formula, space group, system, method, remark, result
antipolar Pbca polymorph of ZrO2 co-substituted with lanthanum (6.25% of metal sites) and aluminum (6.25% of metal sites) and compensated by oxygen vacancies (3.12% of oxygen sites), -, "zero external stress, random alloy modelled by one Zr28La2Al2O62 SQS", r2SCAN+rVV10, -, effective coordination of O atoms 3.3; mean bond distance of O to its bonded neighbours 2.130 angstrom
B-doped wurtzite AlN with B on 16.7% of cation sites, -, "(0001) film, equibiaxial strain +1%, one SQS realization, cell contents Al40B8N48", r2SCAN+rVV10, not checked against measurements, ε⊥(0) relative to c at fixed strain 9.15; static relative permittivity εr along c at constant strain 10.09
gas-phase dissociative electron attachment e⁻ + MoO2Cl2(NHMe2) → MoOCl2(NHMe2)⁻ + O, -, -, ωB97M-V//ωB97X-D3(BJ), not checked against measurements; far from the other functionals, thermodynamic energy threshold E_thr at 0 K 4.09 eV
α-Al2O3, R-3c, "Mg on Al's site next to interstitial H, charge -1, spin 1/2, about C3 symmetry, nucleus: O with 4 Al at 1.88 to 1.99 Å and 1 H at 2.03 Å, 2.03 Å from the atom with the most spin, mean of 3 alike", hybrid DFT (HSE06), this charge is never the stable one, isotropic hyperfine parameter a for ¹⁷O -40.7 MHz; b(¹⁷O) in A∥ = a + 2b -9.97 MHz; CQ(¹⁷O) 2.29 MHz; asymmetry parameter of the electric-field-gradient (EFG) tensor 0.46; Voronoi spin population of the atom 0.054 electrons; s-orbital spin population in the atom's PAW sphere 0.005 electrons
"uncovered Mo(110) compared with a NH2/NH3 (3:1)-terminated AlN(0001) surface, one group per top Al atom", -, "initial uptake of MoCl5 after the inhibitor bis(dimethylamino)dimethylsilane (100 Pa; a full layer wherever it stays), precursor supplied at 10 Pa", transition-state theory on optB88-vdW//r2SCAN+rVV10 (no better than guessing on published processes), "r2SCAN+rVV10 missed its lab check on sticking probabilities; first steps on ideal surfaces, not a film's selectivity; this approach missed its lab check on selectivity; uptake on AlN may be too low; uptake on Mo(110) is rough", log10(R_Mo(110)/R_AlN) for uptake at 250 °C 2.9; log10(R_Mo(110)/R_AlN) for uptake at 400 °C 3.4; log10(R_Mo(110)/R_AlN) for uptake at 550 °C 3.6
"AlN(0001), with NH2 on three in four of the top Al atoms and NH3 on the rest", -, "reaction N-H* + Ru(C6H6)(chd) → N-Ru(chd)(C6H6·H)* (Ru(C6H6)(chd) = (benzene)(1,3-cyclohexadiene)ruthenium), 1.00 nm² cell, gas at 10 Pa", transition-state theory on HSE06-D3(BJ)//r2SCAN+rVV10, r2SCAN+rVV10 missed its lab check on sticking probabilities; a higher saddle may lie on the way; a lower path may exist; the polar slab has an unscreened field; with estimated vibrations, "log k (base 10, k in s⁻¹) for the surface reaction from the adsorbed state at 250 °C -21.6"
MgO, #225, "P_O, q = -1, defect density 1×10²⁰ cm⁻³, without phonon-carrier scattering", PBEsol (partly with r2SCAN force constants) + T-matrix and Boltzmann transport, the same calculation in r2SCAN missed its lab check on dopants that give free carriers; the defect's scattering is probably a little low, mean phonon-defect scattering rate τ⁻¹ at a frequency of 2 THz 0.36 ns⁻¹; mean phonon-defect scattering rate τ⁻¹ at a frequency of 3 THz 2.5 ns⁻¹; mean phonon-defect scattering rate τ⁻¹ at a frequency of 4 THz 13 ns⁻¹; mean phonon-defect scattering rate τ⁻¹ at a frequency of 6 THz 330 ns⁻¹; mean phonon-defect scattering rate τ⁻¹ at a frequency of 8 THz 170 ns⁻¹; mean phonon-defect scattering rate τ⁻¹ at a frequency of 12 THz 260 ns⁻¹
a-Si2N2O with mixed termination (1.7 NH2 + 3.4 OH + 3.4 NH per nm²), -, "reaction OH* + aniline → NHPh* + H2O, surface cell area 1.18 nm²", rev-vdW-DF2//r2SCAN+rVV10, not checked against measurements; its edge-sharing tetrahedra may be unusually reactive; one patch of a glass that a learned potential made; the slab has a lower form, "energy of the adsorbed products relative to the separated reactants -0.32 eV; overall reaction energy, separated reactants to separated products 0.13 eV; product desorption energy 0.46 eV"
elementary step cyclo[C(CH2)CHCHCHCHCH]* + O* -> cyclo[C(CH)CHCHCHCHCH]* + OH* on the Mo(110) surface, -, -, r2SCAN+rVV10//rev-vdW-DF2, the same calculation in rev-vdW-DF2 missed its lab check, barrier height from the separately adsorbed reactants 1.57 eV
amorphous In-Ga-Zn oxide (In:Ga:Zn = 3:1:2), -, "O atom (bonded to 1 In, 1 Ga and 1 Zn; 2.92 Å from the defect) at an O vacancy holding one H (charge +1; as H on metal; the missing O was bonded to 1 In and 3 Zn; nearest metals Zn at 2.0 Å, In at 2.1 Å, Zn at 2.4 Å, Zn at 2.5 Å and Zn at 3.4 Å)", DFT (r2SCAN), "not checked against measurements; a learned potential made the glass; without the cell's charged background, about 0.2 eV higher per unit of positive charge; with the core hole its sign may differ", "initial-state O 1s core-level shift (CLS) from the mean O binding energy in the defect-free film -0.25 eV; O 1s BE shift (initial state only, same atom, defective minus pristine) 0.18 eV"
SiN(C(CH3)(NCH3))(CH3) fragment on Co–Si-terminated CoSi (100), -, -, optB88-vdW//rev-vdW-DF2, the same calculation in rev-vdW-DF2 missed its lab check, "formation energy ΔEf with respect to gaseous CH4, NH3, SiH4 and H2 2.65 eV"
Si(110) surface with its remaining dangling bonds terminated by H, -, "reaction SiH4(g) → SiH3* + H* (dissociative adsorption) at two bonded surface atoms (bare Si and bare Si), 1.25 nm² supercell", HSE06-D3(BJ)//r2SCAN+rVV10 with a ωB97M-V cluster correction, not checked against measurements, E_ads before reaction (negative = bound) -0.40 eV; E(product) − E(separated reactants) -2.35 eV